Calculated properties

Si DB with Si_2O backbonding near the interface of HfO2/SiO2/Si(001), 0.6 Å into the Si from interface 1, the upper (001) face of Si against SiO2, total charge 0, reaction: Si• + HF → Si-F + H
functional: LC-ωPBE
remark: one path at one site in one model; the released atom ends up bonded, not free; not checked against measurements
activation energy for the reverse reaction, Ea,r: 1.96 eV

amorphous Si3N4 with 4.3×10¹⁴ cm⁻² NH2 and 4.3×10¹⁴ cm⁻² NH, reaction NH2* + butanal → N=C4H8* + H2O, 1.16 nm² surface unit cell
functional: r²SCAN+rVV10
remark: its edge-sharing tetrahedra may be unusually reactive; one patch of a glass that a learned potential made; the slab has a lower form
C-N distance of the bond formed in the reaction, in the product geometry: 1.27 angstrom
H-N distance of the bond formed in the reaction, in the product geometry: 1.01 angstrom

interstitial H near the interface of amorphous Al2O3 on amorphous InGa3Zn2O8, 0.1 Å into the amorphous InGa3Zn2O8 from interface 2, bonded to 1 O at charge +1, bonded to 1 Ga + 1 In at charge -1, Fermi level at the VBM of amorphous InGa3Zn2O8, against H2 molecules
functional: HSE06
remark: one site in one model; not checked against measurements
E_f (q = -1): 4.01 eV

Al2NiSc (Cmcm, no. 63), a < c < b
functional: r²SCAN + Boltzmann transport with electron-phonon scattering
remark: this method missed its lab check on Hall coefficients for a constant mean free path; so anisotropic that a polycrystal's value can lie far from the mean
ordinary low-field Hall coefficient RH for B ∥ a at 295 K (negative for electrons): -0.103 ×10⁻¹⁰ m³/C
ordinary Hall effect (OHE) coefficient in a weak b-axis magnetic field at 295 K (negative for electrons): 2.39 ×10⁻¹⁰ m³/C
low-field ordinary Hall coefficient RH at 295 K for B ∥ c: 2.33 ×10⁻¹⁰ m³/C
direction-averaged initial slope dρ_H/dB of the ordinary Hall resistivity at 295 K (negative if electron-like): 1.54 ×10⁻¹⁰ m³/C
phonon-limited μH at 295 K (from directional averages): 9.1 cm²/Vs

neutral aqueous hydrolysis of Si(GeH3)(OH)2–GeH3 (a cluster mimicking SiGe) at the Si–Ge bond, pure water, 3 explicit water molecules added, via the associative pathway
functional: ωB97M-V/SMD//B3LYP-D4
remark: this method missed its lab check
G_rel of the reactant complex (RC) at 25 °C, with the infinitely separated reactants set to zero: 11.0 kJ mol⁻¹
G(first intermediate, adduct) − G(separated reactants) at 25 °C: 75.8 kJ mol⁻¹
ΔG‡(TS2) with respect to the separated reactants for Si–Ge bond scission at 25 °C: 78.3 kJ mol⁻¹
ΔG of the second intermediate vs. separated reactants (bond broken, new group bound to the center, 25 °C): 53.3 kJ mol⁻¹
ΔG(separated reactants → product complex) at 25 °C: -78.7 kJ mol⁻¹

a-InGaZnO (In:Ga:Zn = 4:1:1), Zn atom (bonded to 5 O at 1.90 to 2.48 Å), quenched structure 4, no defects
functional: HSE06 on r²SCAN geometries
remark: such values missed their lab check; a learned potential made the glass
electric quadrupole interaction constant C_Q(⁶⁷Zn): 39.7 MHz

an O vacancy with added F near the interface of amorphous SiO2 on amorphous InGaZnO4, 2.2 Å into the amorphous InGaZnO4 from interface 2
functional: HISS
remark: one site in one model; the defect moves or rebonds away from this site; an unsure charge correction; a lower structure may be missing; not checked against measurements
F binding energy with EF at the valence band edge of a-InGaZnO4 (free-atom reference, positive = bound): 1.67 eV
fluorine binding energy (positive when bound, relative to the free atom) for a midgap Fermi level in amorphous InGaZnO4: 3.45 eV

cleavage of the Si–O bond by HF in water for the Si(OH)2F-OSiH3 cluster model of SiO2, extra explicit waters: 3, etchant: 1 M, mechanism: associative
functional: LC-ωPBE-D3(BJ)/SMD//B3LYP-D4
remark: this method missed its lab check; in ωB97M-V/SMD it lies below a neighboring minimum, so is no barrier from that side
Gibbs energy ΔG of transition state 2 (transfer of hydrogen) relative to the infinitely separated reactants at 25 °C: 32.6 kJ mol⁻¹

CH3I on Al-terminated γ-TiAl(110)
functional: detailed balance with unit sticking on optB88-vdW//rev-vdW-DF2
remark: the same calculation in rev-vdW-DF2 missed its lab check on binding energies
log10 of the thermal desorption rate constant k_des in s⁻¹ at 200 °C: 10.5
log10 of the thermal desorption rate constant k_des in s⁻¹ at 300 °C: 11.1
log10 of the thermal desorption rate constant k_des in s⁻¹ at 400 °C: 11.6

O/NiAl(100) (CsCl type, Al termination, 1 adatom/cell), slab supercell with a 131 Å² surface area per side
functional: r²SCAN + Boltzmann transport
remark: this method missed its lab check on pure metals
degree of diffuse electron scattering, 1 - p (0 when purely specular): 0.236
(ρ − ρ_bulk)·d per surface of a thick film: 2.68 μΩ cm nm
σd (diffuse scattering, per defect): 28.0 Å²
Δ(ρd) at 1 defect/nm², relative to the clean surface: 3.18 μΩ cm nm

SiBCN glass (H atomic fraction 8%, model stoichiometry Si28B24N54C8H10), reaction Si-N + H2 → Si-H + H-N of one molecule with one Si-N bond, at one 1.77 Å bond picked as typical, with the attacked Si bonded to 4 N, and the leaving N to 1 B and 2 Si at angles of 110° and 130° to the bond, at the transition state
functional: r²SCAN+rVV10
remark: the glass is a bond-switching model; the highest of 2 saddles; the attacked bond doesn't fully break
imaginary frequency (rest of the glass fixed): 107 cm^-1
Si(attacked)–N(leaving) distance: 2.68 angstrom
distance between the attacked Si and the attacking H of the molecule: 1.47 angstrom
d(H_attacking–H_transferred): 1.90 angstrom
interatomic distance between the departing N and the migrating H: 1.02 angstrom

an isolated pair of neutral S and Hf atoms, lowest electronic state found, classical scattering by the repulsive part of the potential, by centre-of-mass energy
functional: scalar-relativistic PBE0
remark: not checked against measurements
momentum transfer cross-section σmt at a collision energy of 100 eV: 4.04 Å²
momentum transfer cross-section σmt at a collision energy of 300 eV: 2.49 Å²
momentum transfer cross-section σmt at a collision energy of 1000 eV: 1.30 Å²
momentum transfer cross-section σmt at a collision energy of 3000 eV: 0.672 Å²

CF4 adsorbed on an isolated graphene sheet, intact molecule, surface coverage 0.77 nm^-2
functional: r²SCAN+rVV10
energy cost of deforming the surface to its adsorbed geometry: 0.00 eV
deformation energy of the adsorbate: 0.00 eV
adsorbate-surface interaction energy E_int at the adsorbed geometry: -0.22 eV
dispersion component of the adsorption energy from the nonlocal correlation functional: -0.15 eV
change in zero-point energy upon adsorption: 0.01 eV
highest adsorbate harmonic frequency: 1239 cm^-1

Pb (Fm-3m), (111) surface, unreconstructed
functional: PBEsol
remark: not checked against measurements
surface energy: 0.4 J/m^2
experiment: Pb (Fm-3m): mean surface energy 0.61 J/m²

gaseous FeS, name: iron monosulfide
functional: r²SCAN-D4//ωB97X-D3(BJ)
remark: not checked against measurements
vertical ionisation energy (VIE): 8.06 eV
electron affinity (vertical): 1.65 eV

dissociative electron ionisation of an isolated IrO2 molecule giving neutral IrO, O⁺ and 2 outgoing electrons
functional: CCSD(T)//ωB97X-D3(BJ)
remark: not checked against measurements; some of this molecule's thresholds have a large triples correction; includes a large, rough spin-orbit shift; a ground state's spin is unsure
thermodynamic threshold (T = 0 K): 19.23 eV

antiferrodistortive STO, Al substituting for Ti, charge 0, spin 1/2, about C1 symmetry, nucleus: O with 2 Ti at 1.95 to 2.01 Å and 2 Sr at 2.64 to 2.65 Å, 2.72 Å from the atom with the most spin
functional: HSE06
remark: this charge is never the stable one; some of the distortion may be the host's own
a_iso(¹⁷O): -9.46 MHz
anisotropic part b of the ¹⁷O hyperfine interaction (A∥ = a_iso + 2b): -11.4 MHz
CQ(¹⁷O): -1.72 MHz
asymmetry of the EFG tensor: 0.82
Voronoi spin population of the atom: 0.066 electrons
s-projected spin magnetization within the atom's PAW sphere: 0.002 electrons

rutile TiO2 with 4 Al for Ti and 4 Sb for Ti in 8 formula units, lowest arrangement found, stress-free, space group P-421m, the ideal rutile cell's axes a ≤ b, single domain at 0 K and fixed strain
functional: PBEsol
remark: the same calculation in r2SCAN+rVV10 missed its lab check; undoped rutile TiO2 comes out much too soft
large-signal εr (E ∥ b, ±1 MV/cm): 12.3
P(1 MV/cm) − P(0) along b: 1.00 μC cm⁻²
energy stored per unit volume in a 1 MV/cm field parallel to b: 0.50 J/cm³

bare TiN(100), surface Ti atom (bonded to 5 N, and to C of the adsorbate; level with the adsorbate-free surface's top heavy atom) beside intact adsorbed hexafluoroacetylacetone (enol), coverage 0.86 per nm²
functional: r²SCAN ΔSCF on r²SCAN+rVV10 geometries
remark: its lab check passed, but had no case like this; its calibration, in a metal, may not carry over; at best metastable, as a reacted form is lower
binding energy Eb of the titanium 2p3/2 level with respect to the Fermi energy after calibration to one experimental line: 454.95 eV

layer of Cl adatoms on the Al-terminated (110) surface of Al3Ti, 1.4 nm² surface supercell
functional: rev-vdW-DF2
remark: not checked against measurements; the surface itself rearranges; may be far too high, as forms that rebuild the surface were set aside
mean reaction energy per adsorbate for forming the adlayer from Cl2(g), at 10.0 nm⁻²: -2.17 eV
mean reaction energy per adsorbate for forming the adlayer from Cl2(g), at 11.4 nm⁻²: -2.04 eV
mean reaction energy per adsorbate for forming the adlayer from Cl2(g), at 12.9 nm⁻²: -1.93 eV

zincblende aluminium phosphide (F-43m, no. 216), Sn substituting for Al, q = +1
functional: r2SCAN
distance of the tin atom from its nominal lattice position: 0.00 angstrom

non-crystalline Al2O3 with 7.2 surface OH groups per square nanometer, reaction [C3H4F3S]* + MoO2Cl2 → Cl* + [C3H4F3S]MoO2Cl at a full inhibitor layer of CF3C2H4SH (bound by CF3C2H4SH + OH* → C3H4SF3* + H2O; 2.7 per nm²), less one molecule per cell,, 1.11 nm² surface unit cell
functional: rev-vdW-DF2//r²SCAN+rVV10
remark: not checked against measurements; an unconfirmed saddle; one patch of a glass that a learned potential made; other bonds change too; the slab has a lower form
apparent barrier (transition state vs. separated reactants): -0.90 eV
transition-state energy relative to the adsorbed state: 0.26 eV

Si(111), with one OH on each top Si atom, etch step (*Si)3Si(OH) + HCl(g) → (*Si)3SiCl + H2O(g) (HCl replacing OH), 1.15 nm² cell
functional: transition-state theory on HSE06-D3(BJ)//r²SCAN+rVV10 with a ωB97M-V cluster correction
remark: r2SCAN+rVV10 missed its lab check on barriers; a higher saddle may lie on the way; a lower path may exist; the saddle covers only a later part of the step
log10 of the reaction rate per free site in s⁻¹ from the gas phase at 1 Torr and 25 °C: -2.2
log10 of the reaction rate per free site in s⁻¹ from the gas phase at 1 Torr and 250 °C: -0.5
log10 of the reaction rate per free site in s⁻¹ from the gas phase at 1 Torr and 600 °C: 0.5
base-10 logarithm of the rate constant k (s⁻¹) for crossing the activation barrier from the initial state of the reaction path at 25 °C: 2.2
base-10 logarithm of the rate constant k (s⁻¹) for crossing the activation barrier from the initial state of the reaction path at 250 °C: 6.8
base-10 logarithm of the rate constant k (s⁻¹) for crossing the activation barrier from the initial state of the reaction path at 600 °C: 9.2

3C-silicon carbide (F-43m, no. 216), Mn substituting for C
functional: DD-RSH-CAM
remark: a further charge may be stable; this method missed its lab check
lower end of the stable charge-state range: 0.00 e